Computed values

transition-state theory on r2SCAN+rVV10 run on bare Ru(0001) surface, reaction Hf(NMe2)4 → Hf(NMe2)3* + NMe2* (Hf(NMe2)4 = tetrakis(dimethylamido)hafnium) at a full inhibitor layer of butanoic acid (bound by nPrCOOH → C4H7O2* + ½ H2; 6.3 per nm²), 1.57 nm² slab cell, gas phase at 10 Pa (remark: not checked against measurements; a structure isn't fully relaxed; a surface atom is drawn up, over an unknown barrier; from a constrained structure, not a true saddle; the inhibitors move aside, over an unknown barrier; with estimated vibrations) finished: log10 of the prefactor of the reaction from the adsorbed state in s⁻¹ (250 °C) = 8.6, log10 of the rate constant of the reaction from the adsorbed state in s⁻¹ (250 °C) = -62.1
transition-state theory on r2SCAN+rVV10 run on a-SiO2 with an OH site density of 4.1 sites/nm², reaction O-H* + HfCl4 → O-HfCl3* + HCl at a full inhibitor layer of 1,2,4-triazole (bound by triazole + OH* → C2H2N3* + H2O; 3.4 per nm²), 1.45 nm² slab cell, gas phase at 10 Pa (remark: not checked against measurements; one patch of a glass that a learned potential made; the slab has a lower form; with estimated vibrations) finished: log10 of the prefactor of the reaction from the adsorbed state in s⁻¹ (250 °C) = 13.1, log10 of the rate constant of the reaction from the adsorbed state in s⁻¹ (250 °C) = -10.1